First-principles data

loss of one H atom from adsorbed HCOOH to the Ru(0001) surface, leaving COOH* and H*; optB88-vdW//rev-vdW-DF2 (remark: the same calculation in rev-vdW-DF2 missed its lab check); activation energy from the adsorbed reactant 0.34 eV; TS energy vs. gas-phase reactant -0.52 eV
the reaction MoO(OH)Cl2* → MoOCl2* + OH* on Mo(321); rev-vdW-DF2 (remark: this method missed its lab check; further bonds break past the saddle); activation energy from the adsorbed reactant 0.43 eV